Simulation summary

WCrO6 in Cmm2, applied [010]–[001] shear of +3.6% by PBE -> average nearest-neighbor distance 1.717 Å, minimum first-shell distance around W 1.774 Å, maximum distance from W to its first-shell neighbors 2.164 Å
ordered RbCsSe1.5S1.5 in Cm by PET-MAD-S 1.6 (machine-learned potential) -> bulk elastic modulus 15 GPa
FeCoPdNi in Pmmm, +3% biaxial strain in the (100) plane by PBE -> N(E) within ~0.2 eV of EF 0.670 states/eV per atom, average vF 3.797 10⁵ m/s, near-EF spin polarization -52.28 %, largest atomic spin magnetic moment 2.858 μ_B
KScNb2O6 in P4/mmm, at 5 GPa by PBE -> computed band gap Eg 0.0 eV